- RbNTeO3F4 in P-1: r²SCAN number of electrons in occupied 5p states per Te atom 1.5, VBM-referenced center of mass of the occupied Te 5p partial DOS -5.07 eV, number of electrons in occupied 2p states per O atom 4.5, VBM-referenced center of mass of the occupied O 2p partial DOS -2.93 eV, number of electrons in occupied 2p states per F atom 5.6, VBM-referenced center of mass of the occupied F 2p partial DOS -3.67 eV
- C11H19ClN2Pd in No. 2: r²SCAN+rVV10 number of electrons in occupied 2p states per C atom 2.9, VBM-referenced center of mass of the occupied C 2p partial DOS -5.04 eV, number of electrons in occupied 3p states per Cl atom 5.6, VBM-referenced center of mass of the occupied Cl 3p partial DOS -1.95 eV
- SrIn2S4 in Fddd: r²SCAN+rVV10 number of electrons in occupied 5s states per In atom 0.9, VBM-referenced center of mass of the occupied In 5s partial DOS -5.76 eV, number of electrons in occupied 5p states per In atom 1.5, number of electrons in occupied 3p states per S atom 4.9, VBM-referenced center of mass of the occupied S 3p partial DOS -1.65 eV
- CoGe3La in No. 107: r²SCAN number of electrons in occupied 4s states per Ge atom 1.4, barycentre of the filled part of the Ge 4s band referenced to the Fermi energy -8.56 eV, number of electrons in occupied 4p states per Ge atom 2.6, barycentre of the filled part of the Ge 4p band referenced to the Fermi energy -3.33 eV
- TiGe in Cmcm: r²SCAN number of electrons in occupied 3d states per Ti atom 3.0, barycentre of the filled part of the Ti 3d band referenced to the Fermi energy -2.02 eV, number of electrons in occupied 4s states per Ge atom 1.3, barycentre of the filled part of the Ge 4s band referenced to the Fermi energy -9.63 eV, number of electrons in occupied 4p states per Ge atom 3.0, barycentre of the filled part of the Ge 4p band referenced to the Fermi energy -3.87 eV
- Sc3Ni4Sn4 in Immm: r²SCAN number of electrons in occupied 5p states per Sn atom 3.1, barycentre of the filled part of the Sn 5p band referenced to the Fermi energy -3.34 eV
- NbNi2Zn2 in No. 65: r²SCAN number of electrons in occupied 4d states per Nb atom 4.4, barycentre of the filled part of the Nb 4d band referenced to the Fermi energy -2.53 eV, number of electrons in occupied 3d states per Ni atom 8.9, barycentre of the filled part of the Ni 3d band referenced to the Fermi energy -2.06 eV, number of electrons in occupied 3d states per Zn atom 10, barycentre of the filled part of the Zn 3d band referenced to the Fermi energy -7.52 eV
- Ca2PaRh2 in C2/c: r²SCAN number of electrons in occupied 6d states per Pa atom 3.5, barycentre of the filled part of the Pa 6d band referenced to the Fermi energy -2.57 eV, number of electrons in occupied 5f states per Pa atom 1.6, barycentre of the filled part of the Pa 5f band referenced to the Fermi energy -2.37 eV, number of electrons in occupied 4d states per Rh atom 8.3, barycentre of the filled part of the Rh 4d band referenced to the Fermi energy -3.15 eV
- Hf2Ir2Mg in No. 127: r²SCAN number of electrons in occupied 5d states per Hf atom 3.1, barycentre of the filled part of the Hf 5d band referenced to the Fermi energy -2.94 eV, number of electrons in occupied 5d states per Ir atom 8.0, barycentre of the filled part of the Ir 5d band referenced to the Fermi energy -3.14 eV
- HfNb2Pd5Pt4 in No. 139: r²SCAN number of electrons in occupied 5d states per Hf atom 2.9, barycentre of the filled part of the Hf 5d band referenced to the Fermi energy -3.46 eV, number of electrons in occupied 4d states per Nb atom 4.0, barycentre of the filled part of the Nb 4d band referenced to the Fermi energy -3.24 eV, number of electrons in occupied 4d states per Pd atom 9.2, barycentre of the filled part of the Pd 4d band referenced to the Fermi energy -3.36 eV
- CeB2O4Br in P-1: r²SCAN+U number of electrons in occupied 5d states per Ce atom 1.1, VBM-referenced center of mass of the occupied Ce 5d partial DOS -4.38 eV, number of electrons in occupied 4f states per Ce atom 1.2, VBM-referenced center of mass of the occupied Ce 4f partial DOS -0.23 eV, number of electrons in occupied 2p states per B atom 1.1, VBM-referenced center of mass of the occupied B 2p partial DOS -7.27 eV
- Hf3VIr12 in P4/mmm: r²SCAN number of electrons in occupied 5d states per Hf atom 3.1, barycentre of the filled part of the Hf 5d band referenced to the Fermi energy -3.38 eV, number of electrons in occupied 3d states per V atom 3.8, barycentre of the filled part of the V 3d band referenced to the Fermi energy -2.50 eV, number of electrons in occupied 5d states per Ir atom 7.9, barycentre of the filled part of the Ir 5d band referenced to the Fermi energy -3.23 eV
- Ga2PtRhSr in No. 119: r²SCAN number of electrons in occupied 4p states per Ga atom 2.3, barycentre of the filled part of the Ga 4p band referenced to the Fermi energy -2.96 eV
- Au4Bi3Sb in No. 221: r²SCAN+rVV10 number of electrons in occupied 5s states per Sb atom 1.9, barycentre of the filled part of the Sb 5s band referenced to the Fermi energy -9.26 eV, number of electrons in occupied 5p states per Sb atom 3.4, barycentre of the filled part of the Sb 5p band referenced to the Fermi energy -3.30 eV
- AgSe3Te2 in No. 71: r²SCAN+rVV10 number of electrons in occupied 4p states per Se atom 4.4, barycentre of the filled part of the Se 4p band referenced to the Fermi energy -3.44 eV
- Ba2Ga2Zn3 in No. 12: r²SCAN number of electrons in occupied 4p states per Ga atom 3.2, barycentre of the filled part of the Ga 4p band referenced to the Fermi energy -2.06 eV